formula  symmetry  functional  result
Sr2Ca2Ni3C5  C2/m  DFT (r2SCAN)  ⟨V$_{Bader}$⟩(Sr) 18.9 Å³; ⟨V$_{Bader}$⟩(Ca) 14.0 Å³; ⟨V$_{Bader}$⟩(Ni) 18.9 Å³; ⟨V$_{Bader}$⟩(C) 15.0 Å³
La2MgGa  Cmcm  DFT (r2SCAN)  ⟨V$_{Bader}$⟩(La) 28.3 Å³; ⟨V$_{Bader}$⟩(Mg) 17.4 Å³; ⟨V$_{Bader}$⟩(Ga) 37.8 Å³
FeGe$_{2}$Mg$_{2}$Ru  Ibam, No. 72  DFT (r2SCAN)  ⟨V$_{Bader}$⟩(Mg) 6.4 Å³; ⟨V$_{Bader}$⟩(Fe) 14.0 Å³; ⟨V$_{Bader}$⟩(Ru) 19.7 Å³; ⟨V$_{Bader}$⟩(Ge) 26.8 Å³
clerite (MnS$_{4}$Sb$_{2}$)  -  DFT (r2SCAN)  ⟨V$_{Bader}$⟩(Mn) 11.6 Å³; ⟨V$_{Bader}$⟩(Sb) 22.7 Å³; ⟨V$_{Bader}$⟩(S) 26.2 Å³
Ga$_{2}$La$_{5}$Te  I4/mcm, No. 140  DFT (r2SCAN)  ⟨V$_{Bader}$⟩(La) 28.3 Å³; ⟨V$_{Bader}$⟩(Ga) 32.8 Å³; ⟨V$_{Bader}$⟩(Te) 42.0 Å³
RaSiSr  Pnma, No. 62  DFT (r2SCAN)  ⟨V$_{Bader}$⟩(Ra) 38.1 Å³; ⟨V$_{Bader}$⟩(Sr) 23.1 Å³; ⟨V$_{Bader}$⟩(Si) 52.6 Å³
CsRb2LaBr6  P21/c  r²SCAN+rVV10  ⟨V$_{Bader}$⟩(Cs) 39.5 Å³; ⟨V$_{Bader}$⟩(Rb) 29.8 Å³; ⟨V$_{Bader}$⟩(La) 21.6 Å³; ⟨V$_{Bader}$⟩(Br) 45.5 Å³
LaRbSiS$_{4}$  Pnma  r²SCAN+rVV10  ⟨V$_{Bader}$⟩(Rb) 28.3 Å³; ⟨V$_{Bader}$⟩(La) 20.9 Å³; ⟨V$_{Bader}$⟩(Si) 5.4 Å³; ⟨V$_{Bader}$⟩(S) 32.3 Å³
Co$_{3}$Fe$_{2}$  R$\bar{3}$m, No. 166  DFT (r2SCAN)  ⟨V$_{Bader}$⟩(Fe) 10.9 Å³; ⟨V$_{Bader}$⟩(Co) 11.6 Å³
Ag$_{2}$InMg$_{5}$  I4/mcm, No. 140  DFT (r2SCAN)  ⟨V$_{Bader}$⟩(Mg) 8.6 Å³; ⟨V$_{Bader}$⟩(Ag) 37.2 Å³; ⟨V$_{Bader}$⟩(In) 50.6 Å³
FeRbSe$_{3}$Yb  Cmcm, No. 63  r²SCAN+rVV10  ⟨V$_{Bader}$⟩(Rb) 28.0 Å³; ⟨V$_{Bader}$⟩(Yb) 15.5 Å³; ⟨V$_{Bader}$⟩(Fe) 13.4 Å³; ⟨V$_{Bader}$⟩(Se) 36.5 Å³
Ce(SH)2Cl  P21/m  DFT (r2SCAN)  ⟨V$_{Bader}$⟩(Ce) 19.6 Å³; ⟨V$_{Bader}$⟩(H) 7.6 Å³; ⟨V$_{Bader}$⟩(S) 25.3 Å³; ⟨V$_{Bader}$⟩(Cl) 28.4 Å³
CuPt-ordered InSb$_{0.5}$As$_{0.5}$  -  r²SCAN+rVV10  ⟨V$_{Bader}$⟩(In) 25.6 Å³; ⟨V$_{Bader}$⟩(Sb) 39.8 Å³; ⟨V$_{Bader}$⟩(As) 34.5 Å³
Sr2Ti2As2OF2  I4/mmm  DFT (r2SCAN)  ⟨V$_{Bader}$⟩(Sr) 17.4 Å³; ⟨V$_{Bader}$⟩(Ti) 10.0 Å³; ⟨V$_{Bader}$⟩(As) 32.3 Å³; ⟨V$_{Bader}$⟩(O) 12.4 Å³; ⟨V$_{Bader}$⟩(F) 14.1 Å³
BaGa2Al4  Cmmm  DFT (r2SCAN)  ⟨V$_{Bader}$⟩(Ba) 26.6 Å³; ⟨V$_{Bader}$⟩(Ga) 27.2 Å³; ⟨V$_{Bader}$⟩(Al) 16.6 Å³
ordered Ba$_{1.5}$Ca$_{0.5}$GeO$_{3}$  P$\bar{3}$m1, No. 164  DFT (r2SCAN)  ⟨V$_{Bader}$⟩(Ba) 24.6 Å³; ⟨V$_{Bader}$⟩(Ca) 10.8 Å³; ⟨V$_{Bader}$⟩(Ge) 20.2 Å³; ⟨V$_{Bader}$⟩(O) 14.7 Å³